Relaxed structures from a DFT study of Rh(acac)3 adsorbed on Rh(211) precovered with 5.6 NH per nm²

They can include metastable forms and reference structures, such as a clean host or a free molecule. Learned potentials proposed many of the starting structures, and made any amorphous part.

A slab (H10N10Rh120), relaxed in rev-vdW-DF2 with the first 60 atoms held:
140
Lattice="13.4753 0 0 -2.6951 13.2031 0 0 0 25" pbc="T T F"
Rh 6.738 0 6
Rh -0.27 1.32 6
Rh 6.199 2.641 6
Rh -0.808 3.961 6
Rh 5.66 5.281 6
Rh -1.347 6.601 6
Rh 5.121 7.922 6
Rh -1.887 9.242 6
Rh 4.582 10.562 6
Rh -2.426 11.883 6
Rh 2.156 0.44 6.778
Rh 8.624 1.76 6.778
Rh 1.617 3.081 6.778
Rh 8.085 4.401 6.778
Rh 1.078 5.721 6.778
Rh 7.546 7.042 6.778
Rh 0.539 8.362 6.778
Rh 7.007 9.682 6.778
Rh 0 11.002 6.778
Rh 6.468 12.323 6.778
Rh 11.05 0.88 7.556
Rh 4.043 2.2 7.556
Rh 10.511 3.521 7.556
Rh 3.504 4.841 7.556
Rh 9.972 6.161 7.556
Rh 2.965 7.482 7.556
Rh 9.433 8.802 7.556
Rh 2.426 10.122 7.556
Rh 8.894 11.443 7.556
Rh 1.887 12.763 7.556
Rh 0 0 8.334
Rh 6.468 1.32 8.334
Rh -0.539 2.641 8.334
Rh 5.929 3.961 8.334
Rh -1.078 5.281 8.334
Rh 5.39 6.601 8.334
Rh -1.617 7.922 8.334
Rh 4.851 9.242 8.334
Rh -2.156 10.562 8.334
Rh 4.312 11.883 8.334
Rh 8.894 0.44 9.112
Rh 1.887 1.76 9.112
Rh 8.355 3.081 9.112
Rh 1.347 4.401 9.112
Rh 7.816 5.721 9.112
Rh 0.808 7.042 9.112
Rh 7.277 8.362 9.112
Rh 0.27 9.682 9.112
Rh 6.738 11.002 9.112
Rh -0.269 12.323 9.112
Rh 4.312 0.88 9.89
Rh 10.78 2.2 9.89
Rh 3.773 3.521 9.89
Rh 10.241 4.841 9.89
Rh 3.234 6.161 9.89
Rh 9.702 7.482 9.89
Rh 2.695 8.802 9.89
Rh 9.163 10.122 9.89
Rh 2.156 11.443 9.89
Rh 8.624 12.763 9.89
Rh 13.184 1.319 10.636
Rh 6.177 2.638 10.636
Rh 12.108 6.595 10.635
Rh 5.103 7.919 10.639
Rh 12.644 3.957 10.666
Rh 5.633 5.276 10.669
Rh 11.575 9.241 10.67
Rh 4.566 10.557 10.673
Rh 11.033 11.878 10.671
Rh 4.022 13.199 10.671
Rh 2.127 0.433 11.41
Rh 8.594 1.756 11.416
Rh 1.586 3.082 11.415
Rh 8.053 4.396 11.417
Rh 1.055 5.711 11.416
Rh 7.519 7.032 11.413
Rh 0.513 8.358 11.408
Rh 6.985 9.677 11.433
Rh -0.011 11.002 11.43
Rh 6.448 12.32 11.409
Rh 10.518 3.522 12.145
Rh 11.015 0.875 12.177
Rh 4.015 2.198 12.168
Rh 3.513 4.843 12.155
Rh 9.947 6.154 12.176
Rh 2.942 7.474 12.167
Rh 9.44 8.819 12.165
Rh 2.425 10.138 12.176
Rh 8.896 11.428 12.175
Rh 1.894 12.749 12.176
Rh 13.47 0.014 13.036
Rh 6.47 1.333 13.037
Rh -0.531 2.642 13.048
Rh -1.068 5.284 13.045
Rh -1.608 7.91 13.032
Rh 4.848 9.23 13.036
Rh 11.294 10.559 13.049
Rh 5.944 3.964 13.055
Rh 5.409 6.606 13.06
Rh 4.296 11.885 13.056
Rh 8.859 0.429 13.689
Rh 1.912 1.768 13.677
Rh 8.39 3.084 13.746
Rh 7.813 5.712 13.696
Rh 0.837 7.044 13.676
Rh 7.306 8.338 13.745
Rh 1.317 4.395 13.774
Rh 0.192 9.654 13.765
Rh 6.655 11.016 13.768
Rh -0.355 12.32 13.764
Rh 4.33 0.912 14.544
Rh 9.751 7.454 14.541
Rh 2.72 8.774 14.547
Rh 8.635 12.802 14.535
N 12.597 1.208 14.596
Rh 10.798 2.191 14.564
N 5.575 2.529 14.596
Rh 3.784 3.512 14.565
Rh 10.26 4.857 14.565
Rh 3.242 6.17 14.567
N 11.541 6.462 14.599
N 4.503 7.781 14.597
Rh 9.122 10.124 14.577
Rh 2.108 11.432 14.565
H 13.191 1.308 15.428
H 6.163 2.628 15.432
N 9.418 3.299 15.414
N 2.384 4.609 15.403
H -1.338 6.598 15.425
H 5.082 7.922 15.434
N 8.36 8.482 15.424
N 1.3 9.799 15.392
N 7.735 11.311 15.396
N 0.726 12.618 15.389
H 0.912 9.712 16.338
H 7.339 11.264 16.343
H 0.336 12.548 16.337
H 9.07 3.228 16.376
H 2.041 4.539 16.367
H 7.982 8.376 16.373

A slab (H10N10Rh120), relaxed in rev-vdW-DF2 with the first 60 atoms held:
140
Lattice="13.4753 0 0 -2.6951 13.2031 0 0 0 25" pbc="T T F"
Rh 6.738 0 6
Rh -0.27 1.32 6
Rh 6.199 2.641 6
Rh -0.808 3.961 6
Rh 5.66 5.281 6
Rh -1.347 6.601 6
Rh 5.121 7.922 6
Rh -1.887 9.242 6
Rh 4.582 10.562 6
Rh -2.426 11.883 6
Rh 2.156 0.44 6.778
Rh 8.624 1.76 6.778
Rh 1.617 3.081 6.778
Rh 8.085 4.401 6.778
Rh 1.078 5.721 6.778
Rh 7.546 7.042 6.778
Rh 0.539 8.362 6.778
Rh 7.007 9.682 6.778
Rh 0 11.002 6.778
Rh 6.468 12.323 6.778
Rh 11.05 0.88 7.556
Rh 4.043 2.2 7.556
Rh 10.511 3.521 7.556
Rh 3.504 4.841 7.556
Rh 9.972 6.161 7.556
Rh 2.965 7.482 7.556
Rh 9.433 8.802 7.556
Rh 2.426 10.122 7.556
Rh 8.894 11.443 7.556
Rh 1.887 12.763 7.556
Rh 0 0 8.334
Rh 6.468 1.32 8.334
Rh -0.539 2.641 8.334
Rh 5.929 3.961 8.334
Rh -1.078 5.281 8.334
Rh 5.39 6.601 8.334
Rh -1.617 7.922 8.334
Rh 4.851 9.242 8.334
Rh -2.156 10.562 8.334
Rh 4.312 11.883 8.334
Rh 8.894 0.44 9.112
Rh 1.887 1.76 9.112
Rh 8.355 3.081 9.112
Rh 1.347 4.401 9.112
Rh 7.816 5.721 9.112
Rh 0.808 7.042 9.112
Rh 7.277 8.362 9.112
Rh 0.27 9.682 9.112
Rh 6.738 11.002 9.112
Rh -0.269 12.323 9.112
Rh 4.312 0.88 9.89
Rh 10.78 2.2 9.89
Rh 3.773 3.521 9.89
Rh 10.241 4.841 9.89
Rh 3.234 6.161 9.89
Rh 9.702 7.482 9.89
Rh 2.695 8.802 9.89
Rh 9.163 10.122 9.89
Rh 2.156 11.443 9.89
Rh 8.624 12.763 9.89
Rh 6.719 0 10.64
Rh 13.185 1.322 10.639
Rh 12.111 6.597 10.64
Rh 5.102 7.924 10.639
Rh 6.181 2.634 10.67
Rh 12.649 3.955 10.669
Rh 5.644 5.28 10.659
Rh 11.574 9.241 10.671
Rh 4.564 10.558 10.673
Rh 11.032 11.877 10.67
Rh 2.127 0.43 11.398
Rh 8.604 1.759 11.406
Rh 1.587 3.077 11.438
Rh 8.073 4.398 11.404
Rh 1.053 5.707 11.424
Rh 7.516 7.036 11.412
Rh 0.511 8.363 11.418
Rh 6.984 9.68 11.439
Rh -0.016 10.999 11.428
Rh 6.442 12.314 11.411
Rh 11.017 0.88 12.165
Rh 4.037 2.216 12.178
Rh 10.513 3.524 12.155
Rh 3.522 4.835 12.157
Rh 9.946 6.156 12.176
Rh 2.939 7.473 12.164
Rh 9.443 8.819 12.168
Rh 2.429 10.126 12.159
Rh 8.901 11.424 12.175
Rh 1.859 12.747 12.164
Rh 13.429 0.014 13.009
Rh 5.936 3.972 13.031
Rh -1.603 7.913 13.037
Rh 11.31 10.575 13.049
Rh 4.321 11.886 13.049
Rh 6.462 1.304 13.054
Rh -0.536 2.641 13.054
Rh -1.054 5.282 13.064
Rh 5.398 6.619 13.052
Rh 4.851 9.241 13.055
Rh 8.909 0.452 13.676
Rh 1.917 1.757 13.741
Rh 7.791 5.701 13.688
Rh 0.834 7.05 13.682
Rh 7.31 8.335 13.746
Rh 8.27 3.074 13.767
Rh 1.337 4.383 13.784
Rh 0.212 9.698 13.762
Rh 6.689 11.017 13.774
Rh -0.357 12.307 13.791
Rh 4.285 0.857 14.547
Rh 3.813 3.518 14.483
Rh 9.752 7.45 14.54
Rh 8.638 12.804 14.548
N 12.569 1.224 14.591
Rh 10.771 2.196 14.565
Rh 10.239 4.849 14.552
Rh 3.247 6.185 14.561
N 11.532 6.446 14.597
N 4.496 7.804 14.601
Rh 2.699 8.779 14.566
Rh 9.137 10.124 14.58
Rh 2.188 11.436 14.568
N 3.396 13.123 14.591
N 2.444 0.506 15.186
H 6.678 0.044 15.429
H 13.167 1.334 15.419
N 9.361 3.297 15.379
N 2.46 4.596 15.407
H 12.115 6.576 15.434
H 5.079 7.923 15.438
N 8.366 8.484 15.423
N 1.299 9.883 15.386
N 7.753 11.306 15.413
H 2.128 0.454 16.162
H 8.993 3.238 16.335
H 0.936 9.826 16.344
H 2.137 4.52 16.38
H 7.991 8.38 16.373
H 7.369 11.243 16.364

A slab (H10N10Rh120), relaxed in rev-vdW-DF2 with the first 60 atoms held:
140
Lattice="13.4753 0 0 -2.6951 13.2031 0 0 0 25" pbc="T T F"
Rh 6.738 0 6
Rh -0.27 1.32 6
Rh 6.199 2.641 6
Rh -0.808 3.961 6
Rh 5.66 5.281 6
Rh -1.347 6.601 6
Rh 5.121 7.922 6
Rh -1.887 9.242 6
Rh 4.582 10.562 6
Rh -2.426 11.883 6
Rh 2.156 0.44 6.778
Rh 8.624 1.76 6.778
Rh 1.617 3.081 6.778
Rh 8.085 4.401 6.778
Rh 1.078 5.721 6.778
Rh 7.546 7.042 6.778
Rh 0.539 8.362 6.778
Rh 7.007 9.682 6.778
Rh 0 11.002 6.778
Rh 6.468 12.323 6.778
Rh 11.05 0.88 7.556
Rh 4.043 2.2 7.556
Rh 10.511 3.521 7.556
Rh 3.504 4.841 7.556
Rh 9.972 6.161 7.556
Rh 2.965 7.482 7.556
Rh 9.433 8.802 7.556
Rh 2.426 10.122 7.556
Rh 8.894 11.443 7.556
Rh 1.887 12.763 7.556
Rh 0 0 8.334
Rh 6.468 1.32 8.334
Rh -0.539 2.641 8.334
Rh 5.929 3.961 8.334
Rh -1.078 5.281 8.334
Rh 5.39 6.601 8.334
Rh -1.617 7.922 8.334
Rh 4.851 9.242 8.334
Rh -2.156 10.562 8.334
Rh 4.312 11.883 8.334
Rh 8.894 0.44 9.112
Rh 1.887 1.76 9.112
Rh 8.355 3.081 9.112
Rh 1.347 4.401 9.112
Rh 7.816 5.721 9.112
Rh 0.808 7.042 9.112
Rh 7.277 8.362 9.112
Rh 0.27 9.682 9.112
Rh 6.738 11.002 9.112
Rh -0.269 12.323 9.112
Rh 4.312 0.88 9.89
Rh 10.78 2.2 9.89
Rh 3.773 3.521 9.89
Rh 10.241 4.841 9.89
Rh 3.234 6.161 9.89
Rh 9.702 7.482 9.89
Rh 2.695 8.802 9.89
Rh 9.163 10.122 9.89
Rh 2.156 11.443 9.89
Rh 8.624 12.763 9.89
Rh 6.719 0.002 10.638
Rh 5.639 5.275 10.637
Rh 12.109 6.603 10.638
Rh 11.029 11.877 10.637
Rh 13.189 1.316 10.669
Rh 6.177 2.634 10.67
Rh 12.646 3.958 10.67
Rh 5.103 7.917 10.669
Rh 11.568 9.236 10.67
Rh 4.561 10.559 10.67
Rh 2.128 0.436 11.411
Rh 8.6 1.759 11.438
Rh 1.6 3.077 11.411
Rh 8.059 4.39 11.414
Rh 1.049 5.715 11.41
Rh 7.518 7.038 11.411
Rh 0.515 8.36 11.438
Rh 6.99 9.678 11.411
Rh -0.026 10.992 11.414
Rh 6.439 12.316 11.41
Rh 11.055 0.896 12.166
Rh 4.043 2.2 12.155
Rh 10.524 3.508 12.176
Rh 3.473 4.833 12.177
Rh 9.947 6.157 12.168
Rh 2.97 7.498 12.166
Rh 9.433 8.802 12.155
Rh 2.439 10.11 12.176
Rh 8.863 11.434 12.176
Rh 1.862 12.759 12.168
Rh 12.924 2.646 13.047
Rh -1.068 5.298 13.041
Rh 5.395 6.589 13.029
Rh 4.838 9.248 13.047
Rh 4.322 11.9 13.041
Rh -2.69 13.191 13.029
Rh 6.469 1.321 13.055
Rh 5.937 3.963 13.055
Rh -1.616 7.923 13.055
Rh -2.148 10.564 13.055
Rh 8.925 0.413 13.744
Rh 1.316 4.379 13.689
Rh 7.839 5.733 13.676
Rh 0.84 7.015 13.744
Rh 6.707 10.98 13.689
Rh -0.246 12.335 13.676
Rh 1.814 1.754 13.765
Rh 8.312 3.095 13.776
Rh 7.204 8.355 13.765
Rh 0.227 9.696 13.776
Rh 10.266 4.885 14.546
Rh 3.281 6.128 14.541
Rh 2.181 11.487 14.546
Rh 8.671 12.73 14.541
Rh 4.307 0.877 14.566
Rh 10.761 2.201 14.576
Rh 3.766 3.527 14.555
N 5.058 5.123 14.599
N 11.498 6.509 14.598
Rh 9.697 7.478 14.566
Rh 2.675 8.802 14.576
Rh 9.156 10.128 14.555
N 10.448 11.724 14.599
N 3.413 13.11 14.598
H 6.696 0.016 15.434
N 9.982 0.564 15.42
N 2.895 1.974 15.386
N 9.382 3.384 15.41
H 5.646 5.255 15.431
H 12.086 6.618 15.434
N 1.897 7.166 15.42
N 8.285 8.575 15.387
N 1.297 9.986 15.41
H 11.036 11.856 15.431
H 2.528 1.915 16.343
H 7.918 8.516 16.343
H 9.609 0.464 16.372
H 9.004 3.324 16.363
H 1.524 7.065 16.372
H 0.919 9.925 16.363

A slab (H10N10Rh120), relaxed in rev-vdW-DF2 with the first 60 atoms held:
140
Lattice="13.4753 0 0 -2.6951 13.2031 0 0 0 25" pbc="T T F"
Rh 6.738 0 6
Rh -0.27 1.32 6
Rh 6.199 2.641 6
Rh -0.808 3.961 6
Rh 5.66 5.281 6
Rh -1.347 6.601 6
Rh 5.121 7.922 6
Rh -1.887 9.242 6
Rh 4.582 10.562 6
Rh -2.426 11.883 6
Rh 2.156 0.44 6.778
Rh 8.624 1.76 6.778
Rh 1.617 3.081 6.778
Rh 8.085 4.401 6.778
Rh 1.078 5.721 6.778
Rh 7.546 7.042 6.778
Rh 0.539 8.362 6.778
Rh 7.007 9.682 6.778
Rh 0 11.002 6.778
Rh 6.468 12.323 6.778
Rh 11.05 0.88 7.556
Rh 4.043 2.2 7.556
Rh 10.511 3.521 7.556
Rh 3.504 4.841 7.556
Rh 9.972 6.161 7.556
Rh 2.965 7.482 7.556
Rh 9.433 8.802 7.556
Rh 2.426 10.122 7.556
Rh 8.894 11.443 7.556
Rh 1.887 12.763 7.556
Rh 0 0 8.334
Rh 6.468 1.32 8.334
Rh -0.539 2.641 8.334
Rh 5.929 3.961 8.334
Rh -1.078 5.281 8.334
Rh 5.39 6.601 8.334
Rh -1.617 7.922 8.334
Rh 4.851 9.242 8.334
Rh -2.156 10.562 8.334
Rh 4.312 11.883 8.334
Rh 8.894 0.44 9.112
Rh 1.887 1.76 9.112
Rh 8.355 3.081 9.112
Rh 1.347 4.401 9.112
Rh 7.816 5.721 9.112
Rh 0.808 7.042 9.112
Rh 7.277 8.362 9.112
Rh 0.27 9.682 9.112
Rh 6.738 11.002 9.112
Rh -0.269 12.323 9.112
Rh 4.312 0.88 9.89
Rh 10.78 2.2 9.89
Rh 3.773 3.521 9.89
Rh 10.241 4.841 9.89
Rh 3.234 6.161 9.89
Rh 9.702 7.482 9.89
Rh 2.695 8.802 9.89
Rh 9.163 10.122 9.89
Rh 2.156 11.443 9.89
Rh 8.624 12.763 9.89
Rh 6.186 2.64 10.63
Rh 12.648 3.958 10.637
Rh 5.101 7.913 10.636
Rh 11.573 9.238 10.636
Rh 6.728 -0.001 10.659
Rh 13.187 1.317 10.681
Rh 5.639 5.274 10.669
Rh 12.104 6.597 10.671
Rh 4.57 10.56 10.66
Rh 11.031 11.879 10.686
Rh 2.143 0.438 11.378
Rh 8.594 1.751 11.411
Rh 1.584 3.07 11.427
Rh 8.057 4.402 11.415
Rh 1.048 5.715 11.422
Rh 7.525 7.031 11.417
Rh 0.513 8.353 11.423
Rh 6.976 9.676 11.408
Rh -0.036 10.997 11.434
Rh 6.453 12.319 11.429
Rh 3.511 4.838 12.148
Rh 2.437 10.131 12.149
Rh 11.054 0.865 12.182
Rh 4.008 2.201 12.166
Rh 10.479 3.519 12.168
Rh 9.984 6.163 12.157
Rh 2.937 7.475 12.174
Rh 9.405 8.79 12.166
Rh 8.891 11.457 12.185
Rh 1.871 12.747 12.184
Rh 6.467 1.335 13.035
Rh 12.919 2.68 13.027
Rh 5.399 6.601 13.046
Rh 4.851 9.223 13.036
Rh 11.305 10.51 13.023
Rh 4.299 11.876 13.029
Rh 5.936 3.956 13.052
Rh -1.062 5.292 13.063
Rh -1.585 7.925 13.071
Rh 10.707 13.187 13.136
Rh 8.374 3.089 13.676
Rh 1.387 4.398 13.744
Rh 0.808 7.038 13.703
Rh 7.3 8.36 13.675
Rh 8.797 0.44 13.763
Rh 1.866 1.75 13.773
Rh 7.783 5.714 13.774
Rh 0.304 9.695 13.761
Rh 6.654 10.962 13.761
Rh -0.285 12.325 13.761
Rh 4.347 0.854 14.449
Rh 10.785 2.227 14.545
Rh 2.141 11.505 14.491
N 5.593 2.479 14.614
Rh 3.801 3.483 14.568
N 12.036 3.842 14.601
Rh 10.249 4.833 14.567
Rh 3.253 6.183 14.567
Rh 9.708 7.49 14.567
N 4.525 7.794 14.603
Rh 2.728 8.784 14.559
N 10.961 9.105 14.604
Rh 9.172 10.096 14.55
Rh 8.509 12.739 14.595
N 1.087 0.214 14.72
N 9.845 0.754 15.408
H 12.63 3.943 15.433
N 2.427 4.613 15.407
N 8.849 5.931 15.402
H 5.12 7.921 15.432
H 11.549 9.249 15.435
N 1.393 9.938 15.415
N 7.733 11.089 15.411
H 6.172 2.59 15.458
H 0.764 0.151 15.692
H 9.435 0.708 16.349
H 2.072 4.535 16.366
H 8.5 5.86 16.365
H 1.05 9.888 16.381
H 7.337 10.979 16.352

A slab (C15H31N10O6Rh121), relaxed in rev-vdW-DF2 with the first 60 atoms held:
183
Lattice="13.4753 0 0 -2.6951 13.2031 0 0 0 30" pbc="T T F"
Rh 6.738 0 6
Rh -0.27 1.32 6
Rh 6.199 2.641 6
Rh -0.808 3.961 6
Rh 5.66 5.281 6
Rh -1.347 6.601 6
Rh 5.121 7.922 6
Rh -1.887 9.242 6
Rh 4.582 10.562 6
Rh -2.426 11.883 6
Rh 2.156 0.44 6.778
Rh 8.624 1.76 6.778
Rh 1.617 3.081 6.778
Rh 8.085 4.401 6.778
Rh 1.078 5.721 6.778
Rh 7.546 7.042 6.778
Rh 0.539 8.362 6.778
Rh 7.007 9.682 6.778
Rh 0 11.002 6.778
Rh 6.468 12.323 6.778
Rh 11.05 0.88 7.556
Rh 4.043 2.2 7.556
Rh 10.511 3.521 7.556
Rh 3.504 4.841 7.556
Rh 9.972 6.161 7.556
Rh 2.965 7.482 7.556
Rh 9.433 8.802 7.556
Rh 2.426 10.122 7.556
Rh 8.894 11.443 7.556
Rh 1.887 12.763 7.556
Rh 0 0 8.334
Rh 6.468 1.32 8.334
Rh -0.539 2.641 8.334
Rh 5.929 3.961 8.334
Rh -1.078 5.281 8.334
Rh 5.39 6.601 8.334
Rh -1.617 7.922 8.334
Rh 4.851 9.242 8.334
Rh -2.156 10.562 8.334
Rh 4.312 11.883 8.334
Rh 8.894 0.44 9.112
Rh 1.887 1.76 9.112
Rh 8.355 3.081 9.112
Rh 1.347 4.401 9.112
Rh 7.816 5.721 9.112
Rh 0.808 7.042 9.112
Rh 7.277 8.362 9.112
Rh 0.27 9.682 9.112
Rh 6.738 11.002 9.112
Rh -0.269 12.323 9.112
Rh 4.312 0.88 9.89
Rh 10.78 2.2 9.89
Rh 3.773 3.521 9.89
Rh 10.241 4.841 9.89
Rh 3.234 6.161 9.89
Rh 9.702 7.482 9.89
Rh 2.695 8.802 9.89
Rh 9.163 10.122 9.89
Rh 2.156 11.443 9.89
Rh 8.624 12.763 9.89
Rh 12.648 3.957 10.639
Rh 5.1 7.92 10.635
Rh 11.568 9.235 10.636
Rh 4.028 13.195 10.636
Rh 13.19 1.321 10.671
Rh 6.179 2.636 10.669
Rh 5.641 5.278 10.666
Rh 12.1 6.597 10.669
Rh 4.561 10.563 10.67
Rh 11.03 11.878 10.671
Rh 2.137 0.438 11.408
Rh 8.592 1.755 11.411
Rh 1.595 3.078 11.435
Rh 8.066 4.401 11.411
Rh 1.041 5.719 11.414
Rh 7.519 7.035 11.412
Rh 0.512 8.356 11.421
Rh 6.976 9.682 11.413
Rh -0.029 10.993 11.415
Rh 6.451 12.318 11.442
Rh 2.436 10.124 12.146
Rh 11.061 0.869 12.168
Rh 4.043 2.213 12.174
Rh 10.479 3.517 12.178
Rh 3.514 4.828 12.164
Rh 9.974 6.161 12.156
Rh 2.939 7.476 12.176
Rh 9.408 8.795 12.169
Rh 8.902 11.459 12.178
Rh 1.858 12.752 12.167
Rh 6.482 1.309 13.044
Rh 12.925 2.649 13.035
Rh 5.913 3.951 13.041
Rh 5.388 6.614 13.029
Rh -2.15 10.548 13.031
Rh -1.067 5.281 13.065
Rh -1.607 7.923 13.057
Rh 4.865 9.245 13.053
Rh 4.319 11.883 13.059
Rh 10.771 13.196 13.051
Rh 8.907 0.475 13.747
Rh 8.314 3.091 13.686
Rh 1.362 4.433 13.746
Rh 0.798 7.043 13.697
Rh 7.305 8.362 13.679
Rh 0.3 9.691 13.749
Rh -0.305 12.318 13.683
Rh 1.807 1.718 13.774
Rh 7.751 5.706 13.764
Rh 6.712 10.975 13.778
Rh 4.337 0.846 14.516
Rh 10.796 2.248 14.555
Rh 3.74 3.502 14.57
N 12.03 3.869 14.607
Rh 10.227 4.833 14.557
Rh 3.267 6.198 14.55
Rh 9.7 7.486 14.568
N 4.529 7.811 14.593
Rh 2.712 8.783 14.558
N 10.979 9.083 14.603
Rh 9.207 10.092 14.553
Rh 2.171 11.452 14.569
Rh 8.608 12.763 14.579
N 3.423 13.068 14.596
N 9.93 0.743 15.428
N 2.934 1.865 15.383
H 12.626 3.977 15.436
N 2.391 4.702 15.426
N 8.823 5.928 15.393
H 5.137 7.91 15.417
H 11.574 9.209 15.431
N 1.335 9.89 15.413
N 7.811 11.136 15.415
H 6.623 0.022 15.482
H -1.035 11.925 15.834
H 6.811 2.853 15.859
H 5.073 10.388 16.128
H 9.519 0.664 16.368
H 2.665 1.691 16.362
H 2.006 4.626 16.376
H 8.467 5.85 16.352
H 1.034 9.866 16.398
H 7.434 11.066 16.368
H 6.273 4.323 16.717
H -1.785 13.158 16.848
C 6.655 3.303 16.855
C -1.372 12.139 16.877
H 4.131 9.291 17.143
H -2.174 11.432 17.13
C 4.914 10.065 17.175
H 7.639 3.346 17.355
O 5.886 1.188 17.526
H 5.847 9.637 17.567
O 0.721 12.926 17.599
C 5.73 2.454 17.679
O 3.24 11.612 17.732
C -0.201 12.055 17.81
C 4.435 11.226 18
H 4.76 4.16 18.487
C 4.821 3.074 18.555
H -1.033 10.371 18.805
C -0.187 11.057 18.802
Rh 2.345 13.073 18.785
H 6.291 11.344 19.029
C 5.3 11.791 18.954
C 4.024 2.464 19.537
O 3.995 1.218 19.838
C 0.738 10.913 19.85
C 5.017 12.827 19.86
O 6.596 0.236 19.992
H 3.136 4.371 20.084
O 1.757 11.655 20.075
H 2.078 2.939 20.294
C 3.108 3.316 20.38
H 9.04 1.145 20.568
H -0.35 9.216 20.661
H 7.001 12.694 20.738
C 8.788 0.1 20.804
H 1.43 9.147 20.842
C 0.551 9.808 20.859
H 3.396 3.227 21.438
H 8.407 0.083 21.834
H 0.49 10.24 21.868

A slab (C15H31N10O6Rh121), relaxed in rev-vdW-DF2 with the first 60 atoms held:
183
Lattice="13.4753 0 0 -2.6951 13.2031 0 0 0 30" pbc="T T F"
Rh 6.738 0 6
Rh -0.27 1.32 6
Rh 6.199 2.641 6
Rh -0.808 3.961 6
Rh 5.66 5.281 6
Rh -1.347 6.601 6
Rh 5.121 7.922 6
Rh -1.887 9.242 6
Rh 4.582 10.562 6
Rh -2.426 11.883 6
Rh 2.156 0.44 6.778
Rh 8.624 1.76 6.778
Rh 1.617 3.081 6.778
Rh 8.085 4.401 6.778
Rh 1.078 5.721 6.778
Rh 7.546 7.042 6.778
Rh 0.539 8.362 6.778
Rh 7.007 9.682 6.778
Rh 0 11.002 6.778
Rh 6.468 12.323 6.778
Rh 11.05 0.88 7.556
Rh 4.043 2.2 7.556
Rh 10.511 3.521 7.556
Rh 3.504 4.841 7.556
Rh 9.972 6.161 7.556
Rh 2.965 7.482 7.556
Rh 9.433 8.802 7.556
Rh 2.426 10.122 7.556
Rh 8.894 11.443 7.556
Rh 1.887 12.763 7.556
Rh 0 0 8.334
Rh 6.468 1.32 8.334
Rh -0.539 2.641 8.334
Rh 5.929 3.961 8.334
Rh -1.078 5.281 8.334
Rh 5.39 6.601 8.334
Rh -1.617 7.922 8.334
Rh 4.851 9.242 8.334
Rh -2.156 10.562 8.334
Rh 4.312 11.883 8.334
Rh 8.894 0.44 9.112
Rh 1.887 1.76 9.112
Rh 8.355 3.081 9.112
Rh 1.347 4.401 9.112
Rh 7.816 5.721 9.112
Rh 0.808 7.042 9.112
Rh 7.277 8.362 9.112
Rh 0.27 9.682 9.112
Rh 6.738 11.002 9.112
Rh -0.269 12.323 9.112
Rh 4.312 0.88 9.89
Rh 10.78 2.2 9.89
Rh 3.773 3.521 9.89
Rh 10.241 4.841 9.89
Rh 3.234 6.161 9.89
Rh 9.702 7.482 9.89
Rh 2.695 8.802 9.89
Rh 9.163 10.122 9.89
Rh 2.156 11.443 9.89
Rh 8.624 12.763 9.89
Rh 13.187 1.323 10.636
Rh 12.107 6.595 10.638
Rh 5.102 7.923 10.638
Rh 4.024 13.197 10.636
Rh 6.182 2.635 10.669
Rh 12.645 3.955 10.669
Rh 5.639 5.278 10.668
Rh 11.571 9.236 10.668
Rh 4.56 10.557 10.672
Rh 11.03 11.879 10.669
Rh 2.126 0.435 11.409
Rh 8.596 1.757 11.412
Rh 1.592 3.08 11.438
Rh 8.067 4.398 11.412
Rh 1.051 5.711 11.414
Rh 7.516 7.035 11.412
Rh 0.511 8.358 11.412
Rh 6.981 9.681 11.441
Rh -0.017 10.995 11.411
Rh 6.441 12.312 11.416
Rh 11.024 0.876 12.167
Rh 4.049 2.216 12.165
Rh 10.513 3.521 12.155
Rh 3.516 4.829 12.175
Rh 9.941 6.153 12.178
Rh 2.939 7.476 12.167
Rh 9.437 8.817 12.168
Rh 2.426 10.123 12.156
Rh 8.907 11.429 12.176
Rh 1.859 12.753 12.167
Rh 0.007 0.017 13.033
Rh 6.478 1.31 13.032
Rh 5.915 3.968 13.044
Rh 5.397 6.618 13.044
Rh -1.613 7.909 13.033
Rh 11.304 10.564 13.044
Rh -0.537 2.641 13.054
Rh -1.072 5.282 13.057
Rh 4.849 9.243 13.056
Rh 4.326 11.886 13.063
Rh 8.917 0.453 13.682
Rh 1.911 1.733 13.744
Rh 7.784 5.7 13.691
Rh 0.828 7.051 13.678
Rh 7.307 8.335 13.748
Rh -0.3 12.3 13.682
Rh 8.291 3.077 13.764
Rh 1.303 4.416 13.777
Rh 0.194 9.674 13.773
Rh 6.702 11.019 13.779
Rh 4.361 0.848 14.528
Rh 9.747 7.449 14.545
Rh 8.654 12.81 14.544
N 12.584 1.23 14.601
Rh 10.78 2.196 14.566
Rh 3.746 3.518 14.572
Rh 10.234 4.848 14.562
Rh 3.256 6.2 14.554
N 11.526 6.446 14.602
N 4.493 7.822 14.595
Rh 2.681 8.791 14.563
Rh 9.144 10.122 14.582
Rh 2.157 11.45 14.556
N 3.441 13.053 14.597
H 13.18 1.348 15.429
N 2.976 1.875 15.407
N 9.37 3.289 15.39
N 2.37 4.697 15.416
H 12.117 6.579 15.433
H 5.091 7.928 15.424
N 8.362 8.486 15.427
N 1.281 9.9 15.386
N 7.773 11.315 15.416
H 3.959 13.194 15.478
H -1.178 12.384 15.831
H 6.465 3.109 16.147
H 5.065 10.548 16.118
H 9.008 3.21 16.347
H 2.699 1.694 16.384
H 1.992 4.613 16.368
H 7.983 8.382 16.376
H 0.961 9.892 16.366
H 7.397 11.273 16.372
H -2.096 11.216 16.827
H 5.633 4.474 16.947
C -1.483 12.124 16.868
H 4.088 9.4 17.035
C 6.172 3.532 17.119
C 4.866 10.175 17.14
H -2.104 12.958 17.238
H 5.782 9.728 17.55
O 0.592 12.924 17.626
O 5.645 1.314 17.695
H 7.089 3.763 17.692
O 3.185 11.722 17.682
C -0.271 11.98 17.741
C 5.354 2.546 17.907
C 4.347 11.284 18.013
H -0.968 10.124 18.509
C -0.176 10.868 18.6
C 4.392 3.025 18.816
H 4.229 4.102 18.813
Rh 2.198 13.045 18.836
C 5.143 11.747 19.074
H 6.118 11.275 19.186
C 0.749 10.676 19.641
C 3.673 2.286 19.769
O 3.761 1.026 19.991
O 1.693 11.472 19.976
C 4.822 12.741 20.013
O 6.408 0.171 20.103
H -0.215 8.823 20.241
H 1.57 8.841 20.371
H 1.683 2.587 20.503
H 2.676 4.076 20.494
C 0.654 9.439 20.498
C 2.692 2.995 20.669
H 8.803 0.994 20.909
H 6.75 12.53 20.993
C 5.841 13.139 21.051
H 0.6 9.728 21.557
H 2.95 2.798 21.72
H 5.399 13.048 22.053
